{"formula": "Hf₅RhSb₂ (101)", "sg": "I4/mcm", "case": "4.9 Å thick layer", "xc": "r2SCAN meta-GGA", "mean distance to the nearest neighbour [Å]": 2.745, "distance between the film's outermost nuclei [Å]": 3.564, "shortest distance between two atoms [Å]": 2.561}
{"formula": "TiTa4Mo5", "sg": "P4/mmm", "case": "(101) surface, 9.4 Å film", "xc": "r2SCAN meta-GGA", "mean distance to the nearest neighbour [Å]": 2.634, "distance between the film's outermost nuclei [Å]": 8.469, "shortest distance between two atoms [Å]": 2.401}
{"formula": "Nb₆PtGa (100)", "sg": "I4/mmm", "case": "4.8 Å thick layer", "xc": "r2SCAN meta-GGA", "mean distance to the nearest neighbour [Å]": 2.638, "distance between the film's outermost nuclei [Å]": 3.100, "shortest distance between two atoms [Å]": 2.599}
{"formula": "In3P2As", "sg": "C2", "case": "(100) surface, 6.3 Å film", "xc": "HSE06 hybrid DFT", "mean distance to the nearest neighbour [Å]": 2.550, "distance between the film's outermost nuclei [Å]": 4.877, "shortest distance between two atoms [Å]": 2.513}